DFT results

Task: estimate the r2SCAN+rVV10 result for ordered AlSb$_{0.75}$As$_{0.25}$ (space group I$\bar{4}$2m).
Answer: theoretical density 4.15 g cm⁻³, energy above the convex hull of competing phases 16 meV atom⁻¹ and atomisation energy per atom 3.62 eV atom⁻¹

Task: estimate the r2SCAN+U result for double perovskite Ba$_2$NiMoO$_6$ (space group Fm$\bar{3}$m).
Answer: theoretical density 6.64 g cm⁻³ and energy above the convex hull of competing phases -23 meV atom⁻¹

Q: What does r2SCAN+rVV10 give for Ta2S3 (space group P21/m)?
A: The theoretical density is 8.67 g cm⁻³, the energy above the convex hull of competing phases is 59 meV atom⁻¹, the atomisation energy per atom is 6.36 eV atom⁻¹ and the electronic DOS g(E$_F$) is 0.45 per eV per atom.

Q: What does r2SCAN+rVV10 give for ScGa$_2$S$_4$ (space group R$\bar{3}$m)?
A: The theoretical density is 3.53 g cm⁻³, the energy above the convex hull of competing phases is 104 meV atom⁻¹, the atomisation energy per atom is 4.43 eV atom⁻¹ and the electronic DOS g(E$_F$) is 0.41 per eV per atom.

Q: What does PBEsol give for NiRuSe$_4$ (space group P2$_1$/c)?
A: The theoretical density is 7.72 g cm⁻³, the energy above the convex hull of competing phases is 44 meV atom⁻¹ and the electronic DOS g(E$_F$) is 0.60 per eV per atom.

Q: What does r²SCAN give for Ag$_2$BeSnTe$_4$ (space group I$\bar{4}$)?
A: The theoretical density is 5.84 g cm⁻³, the energy above the convex hull of competing phases is -4 meV atom⁻¹ and the atomisation energy per atom is 2.98 eV atom⁻¹.

Task: estimate the r²SCAN result for TiMoN$_2$ (space group Pmmn).
Answer: theoretical density 7.39 g cm⁻³, energy above the convex hull of competing phases 51 meV atom⁻¹, atomisation energy per atom 6.17 eV atom⁻¹ and electronic DOS g(E$_F$) 0.17 per eV per atom

Q: What does r²SCAN give for Tb$_2$ZrSe$_5$ (space group Pnma)?
A: The theoretical density is 7.11 g cm⁻³ and the energy above the convex hull of competing phases is 24 meV atom⁻¹.

Task: estimate the r²SCAN result for Sr$_2$Zn$_6$Si$_3$ (space group P$\bar{6}$2m).
Answer: theoretical density 5.13 g cm⁻³, energy above the convex hull of competing phases 18 meV atom⁻¹, atomisation energy per atom 2.73 eV atom⁻¹ and electronic DOS g(E$_F$) 0.19 per eV per atom

Q: What does r²SCAN give for SrNi$_2$Si$_2$N (space group I4/mmm)?
A: The theoretical density is 5.27 g cm⁻³, the energy above the convex hull of competing phases is 25 meV atom⁻¹, the atomisation energy per atom is 5.03 eV atom⁻¹ and the electronic DOS g(E$_F$) is 0.32 per eV per atom.

Q: What does r²SCAN give for Sn$_2$Te$_3$ (space group Pnma)?
A: The theoretical density is 6.01 g cm⁻³, the energy above the convex hull of competing phases is 38 meV atom⁻¹ and the atomisation energy per atom is 2.85 eV atom⁻¹.

Q: What does r²SCAN give for TiGeO$_4$ (space group Cmmm)?
A: The theoretical density is 5.15 g cm⁻³, the energy above the convex hull of competing phases is 14 meV atom⁻¹ and the atomisation energy per atom is 5.85 eV atom⁻¹.

Task: estimate the r²SCAN result for BiPtS (space group P213).
Answer: theoretical density 11.30 g cm⁻³, energy above the convex hull of competing phases 57 meV atom⁻¹, atomisation energy per atom 4.00 eV atom⁻¹ and electronic DOS g(E$_F$) 0.47 per eV per atom

Task: estimate the r²SCAN result for ZrZn (space group Pm-3m).
Answer: theoretical density 7.09 g cm⁻³, atomisation energy per atom 3.90 eV atom⁻¹ and electronic DOS g(E$_F$) 0.158 per eV per atom

Q: What does r²SCAN give for NbMo (space group Pm-3m)?
A: The theoretical density is 9.40 g cm⁻³, the energy above the convex hull of competing phases is -2 meV atom⁻¹, the atomisation energy per atom is 6.16 eV atom⁻¹ and the electronic DOS g(E$_F$) is 0.55 per eV per atom.

Task: estimate the r²SCAN result for MgAg3In3 (space group R3m).
Answer: theoretical density 7.76 g cm⁻³, energy above the convex hull of competing phases 47 meV atom⁻¹, atomisation energy per atom 2.57 eV atom⁻¹ and electronic DOS g(E$_F$) 0.28 per eV per atom

Task: estimate the r²SCAN result for Sc$_3$Co$_3$Al (space group Cmcm).
Answer: theoretical density 4.97 g cm⁻³, energy above the convex hull of competing phases 72 meV atom⁻¹, atomisation energy per atom 4.57 eV atom⁻¹ and electronic DOS g(E$_F$) 0.58 per eV per atom

Task: estimate the r²SCAN result for TmTaGe (space group P4/nmm).
Answer: theoretical density 11.48 g cm⁻³, energy above the convex hull of competing phases -7 meV atom⁻¹ and electronic DOS g(E$_F$) 0.35 per eV per atom

Task: estimate the r²SCAN result for Gd$_2$ZrO$_5$ (space group P2$_1$/c).
Answer: theoretical density 7.28 g cm⁻³ and atomisation energy per atom 7.21 eV atom⁻¹

Task: estimate the r²SCAN result for YTi2O5 (space group Pmmn).
Answer: theoretical density 4.32 g cm⁻³, energy above the convex hull of competing phases 74 meV atom⁻¹ and atomisation energy per atom 6.89 eV atom⁻¹

Task: estimate the r²SCAN result for Rh$_2$NbGa (space group I4/mmm).
Answer: theoretical density 10.39 g cm⁻³, energy above the convex hull of competing phases -34 meV atom⁻¹, atomisation energy per atom 5.71 eV atom⁻¹ and electronic DOS g(E$_F$) 0.35 per eV per atom

Q: What does r²SCAN give for Y5GeSi2 (space group I4/mcm)?
A: The theoretical density is 4.86 g cm⁻³, the energy above the convex hull of competing phases is 59 meV atom⁻¹, the atomisation energy per atom is 5.00 eV atom⁻¹ and the electronic DOS g(E$_F$) is 0.95 per eV per atom.

Q: What does r²SCAN give for olivine-type MgAl$_2$S$_4$?
A: The theoretical density is 2.55 g cm⁻³, the energy above the convex hull of competing phases is -31 meV atom⁻¹ and the atomisation energy per atom is 4.36 eV atom⁻¹.

Q: What does r2SCAN+U give for ZrVO$_4$ (space group I4$_1$/a)?
A: The theoretical density is 5.35 g cm⁻³ and the energy above the convex hull of competing phases is 29 meV atom⁻¹.

Task: estimate the r2SCAN+rVV10 result for Zn4SeS3 (space group P-43m).
Answer: theoretical density 4.51 g cm⁻³, energy above the convex hull of competing phases 8 meV atom⁻¹ and atomisation energy per atom 3.26 eV atom⁻¹

Task: estimate the r²SCAN result for CaTiGeO$_5$ (space group C2/c).
Answer: theoretical density 4.13 g cm⁻³, energy above the convex hull of competing phases -16 meV atom⁻¹ and atomisation energy per atom 5.97 eV atom⁻¹

Task: estimate the r²SCAN result for AgBTe$_2$ (space group I$\bar{4}$2d).
Answer: theoretical density 6.39 g cm⁻³, energy above the convex hull of competing phases 176 meV atom⁻¹ and atomisation energy per atom 3.26 eV atom⁻¹

Task: estimate the r2SCAN+rVV10 result for CoSbTe (space group P2/m).
Answer: theoretical density 8.24 g cm⁻³, energy above the convex hull of competing phases 41 meV atom⁻¹, atomisation energy per atom 3.56 eV atom⁻¹ and electronic DOS g(E$_F$) 0.22 per eV per atom
In experiments on CoSbTe (marcasite type, Pnnm), the density is 8.11 g/cm³ (298 K, X-ray density).

Q: What does r²SCAN give for ScPt2In2 (space group Pmmn)?
A: The theoretical density is 10.95 g cm⁻³, the energy above the convex hull of competing phases is 10 meV atom⁻¹, the atomisation energy per atom is 4.93 eV atom⁻¹ and the electronic DOS g(E$_F$) is 0.46 per eV per atom.

Task: estimate the r²SCAN result for GaVO$_4$ (space group I$\bar{4}$).
Answer: theoretical density 2.64 g cm⁻³, energy above the convex hull of competing phases 40 meV atom⁻¹ and atomisation energy per atom 5.41 eV atom⁻¹

Task: estimate the r²SCAN result for Nb$_3$ZnC (space group Cmcm).
Answer: theoretical density 7.97 g cm⁻³, energy above the convex hull of competing phases 30 meV atom⁻¹, atomisation energy per atom 6.06 eV atom⁻¹ and electronic DOS g(E$_F$) 0.59 per eV per atom

Task: estimate the r2SCAN+rVV10 result for ordered Mg$_{0.25}$Hg$_{0.5}$Zn$_{0.25}$S (space group I$\bar{4}$).
Answer: theoretical density 5.58 g cm⁻³, energy above the convex hull of competing phases 43 meV atom⁻¹ and atomisation energy per atom 2.91 eV atom⁻¹